With rev-vdW-DF2, we obtain for a neutral palladium antisite on the indium site in cubic InCu4Pd in F-43m, #216 (24-site supercell, all Δμ = 0 relative to the elemental phases) (remark: doubtful: it includes the strain energy of another functional's geometry) a defect formation energy of 0.1 eV.

Calculations on a neutral silicon-site vacancy (site 4 of 5) in orthorhombic SiGe in Pmm2, #25 (64-atom host supercell, Ge-rich regime) with WC (remark: doubtful: it includes the strain energy of another functional's geometry) yield a defect formation energy of 2.8 eV.

Calculations on the neutral silicon self-interstitial in monoclinic neptunium disilicide in C2/c, #15 (24-atom host supercell, Si-rich regime) with optPBE-vdW (remark: doubtful: it includes the strain energy of another functional's geometry) yield a defect formation energy of 2.7 eV.

Calculations on a neutral Zr vacancy (4-fold site) in Zr4SiC2 in P21/m (28-atom cell, from the pure elements) with DFT-LDA (remark: doubtful: it includes the strain energy of another functional's geometry) yield a defect formation energy of 6.4 eV.

With DFT (PBEsol), we obtain for a neutral Nb vacancy in NbMoN2 in Pmma (32-atom cell, from the pure elements) a defect formation energy of 2.8 eV.

With DFT (r2SCAN), we obtain for a neutral nitrogen interstitial defect in rhombohedral CaBa in R-3m, #166 (32-atom host supercell, Ca-rich regime) a defect formation energy of -2.0 eV.

With DFT (r2SCAN), we obtain for a neutral gallium-site vacancy (next to 2 As, 1 P and 1 Sb) in orthorhombic Ga4PAs2Sb in Amm2, #38 (32-site supercell, all Δμ = 0 relative to the elemental phases) a defect formation energy of 2.8 eV.

With DFT (r2SCAN), we obtain for a neutral hafnium-site vacancy (site 3 of 3) in trigonal Ga6Hf10C in P-31m, #162 (34-site supercell, all Δμ = 0 relative to the elemental phases) a defect formation energy of 4.3 eV.

With MACE-MPA-0 (machine-learned potential), we obtain for a neutral zirconium antisite on the aluminum site (next to 9 Al, 4 Cu and 1 Zr) in monoclinic Al7Cu5Zr in C2, #5 (26-site supercell, all Δμ = 0 relative to the elemental phases) a defect formation energy of 0.3 eV.

With r2SCAN+D3(BJ)-ATM, we obtain for the neutral tin self-interstitial in monoclinic SnGa2Mg3O8 in Cm, #8 (28-site supercell, all Δμ = 0 relative to the elemental phases) a defect formation energy of 7.7 eV.

Calculations on a neutral mercury antisite on the selenium site (site 4 of 5) in monoclinic Zn2Hg3Se5 in Cm, #8 (30-site supercell, all Δμ = 0 relative to the elemental phases) with DFT (PBEsol) yield a defect formation energy of 1.6 eV.

With optPBE-vdW, we obtain for a neutral scandium-site vacancy in tetragonal AgPd2Sc in P4/mmm, #123 (32-site supercell, all Δμ = 0 relative to the elemental phases) a defect formation energy of 2.3 eV.

With MS1, we obtain for a neutral phosphorus-site vacancy (site 3 of 4) in orthorhombic Ga7InP8 in Amm2, #38 (32-site supercell, all Δμ = 0 relative to the elemental phases) (remark: doubtful: it includes the strain energy of another functional's geometry) a defect formation energy of 3.7 eV.

Calculations on a neutral nickel-site vacancy in tetragonal In5Ni in I4/mcm, #140 (24-atom host supercell, In-rich regime) with r2SCAN+rVV10 yield a defect formation energy of 0.3 eV.

With PET-OMat-S (machine-learned potential), we obtain for a neutral Co vacancy in La2CoCuC in P4/mmm (30-atom cell, from the pure elements) a defect formation energy of 2.9 eV.

With DFT (PBEsol), we obtain for a neutral oxygen-site vacancy (2-fold site) in monoclinic AuAsO3 in C2/m, #12 (30-site supercell, all Δμ = 0 relative to the elemental phases) a defect formation energy of 2.8 eV.

Calculations on a neutral nickel-site vacancy (site 3 of 5) in monoclinic Ni5PtGeSi5 in Pm, #6 (24-site supercell, all Δμ = 0 relative to the elemental phases) with PET-OMat-S (machine-learned potential) yield a defect formation energy of 1.6 eV.

With DFT-LDA, we obtain for a neutral H vacancy in Mg2FeH6 in Fm-3m (36-atom cell, from the pure elements) (remark: doubtful: it includes the strain energy of another functional's geometry) a defect formation energy of 1.8 eV.

With OFR2, we obtain for a neutral rhodium antisite on the cobalt site in tetragonal Al3CoRh2 in P4/mmm, #123 (24-site supercell, all Δμ = 0 relative to the elemental phases) (remark: doubtful: it includes the strain energy of another functional's geometry) a defect formation energy of -0.9 eV.

Calculations on a neutral antimony-site vacancy (site 3 of 3) in orthorhombic In6P2AsSb3 in Pmm2, #25 (24-site supercell, all Δμ = 0 relative to the elemental phases) with hybrid DFT (HSE06) (remark: doubtful: it includes the strain energy of another functional's geometry) yield a defect formation energy of 2.4 eV.

With DFT-LDA, we obtain for a neutral hydrogen interstitial defect in cubic Mn4WTi in F-43m, #216 (24-site supercell, all Δμ = 0 relative to the elemental phases) (remark: doubtful: it includes the strain energy of another functional's geometry) a defect formation energy of -0.2 eV.

With vdW-DF2, we obtain for a neutral yttrium-site vacancy in tetragonal AlZnY2 in P4/mmm, #123 (32-site supercell, all Δμ = 0 relative to the elemental phases) (remark: doubtful: it includes the strain energy of another functional's geometry) a defect formation energy of 1.4 eV.

With DFT (PBEsol), we obtain for a neutral tin antisite on the sulfur site (4-fold site) in orthorhombic Sn2CaS4 in Ama2, #40 (28-site supercell, all Δμ = 0 relative to the elemental phases) a defect formation energy of 2.3 eV.

Calculations on a neutral S vacancy (site 5 of 7) in TaW3S7Te in P1 (24-atom cell, from the pure elements) with rVV10 (remark: doubtful: it relaxed to a cell whose proportions differ from the given one's by over 8%) yield a defect formation energy of 3.3 eV.

With DFT (r2SCAN), we obtain for a neutral N vacancy in Ga2Al2NP3 in R3m (32-atom cell, from the pure elements) a defect formation energy of 2.6 eV.

With DFT (PBEsol), we obtain for a neutral Hf interstitial in Hf2Mo2C3 in P-1 (35-atom cell, from the pure elements) a defect formation energy of 6.8 eV.

With rev-vdW-DF2, we obtain for a neutral tungsten antisite on the molybdenum site in tetragonal MoW4 in I4/m, #87 (25-atom host supercell, W-rich regime) (remark: doubtful: it includes the strain energy of another functional's geometry) a defect formation energy of 0.0 eV.

With DFT (PBEsol), we obtain for a neutral boron-site vacancy in hexagonal iridium monoboride in P6_3/mmc, #194 (32-atom host supercell, Ir-rich regime) a defect formation energy of 0.3 eV.

With DFT-LDA, we obtain for a neutral sulfur-site vacancy (site 1 of 2) in rhombohedral Y8SiSe3S4 in R-3m, #166 (32-site supercell, all Δμ = 0 relative to the elemental phases) (remark: doubtful: it includes the strain energy of another functional's geometry) a defect formation energy of 4.7 eV.

With hybrid DFT (HSE06), we obtain for a neutral Ga-on-La antisite in LaPtGaN in P4/nmm (32-atom cell, from the pure elements) (remark: doubtful: it includes the strain energy of another functional's geometry) a defect formation energy of 4.6 eV.

Calculations on a neutral Sr vacancy in SrAg2InGa in Imm2 (25-atom cell, from the pure elements) with PET-OMat-S (machine-learned potential) yield a defect formation energy of 2.6 eV.

Calculations on a neutral silver-site vacancy (site 3 of 4) in tetragonal AlZn2Ag9 in P4/mmm, #123 (24-site supercell, all Δμ = 0 relative to the elemental phases) with DFT-LDA (remark: doubtful: it includes the strain energy of another functional's geometry) yield a defect formation energy of 1.1 eV.